First-principles data

Formula; Space group; Theory; Result
TlOsF₆; R3̄, No. 148; r2SCAN meta-GGA; net magnetization 0.00 μB/atom
Mg₃Au₂In₃Ga; I4mm, No. 107; DFT (PBE); "elastic shear modulus 15 GPa; Young's modulus E 40 GPa"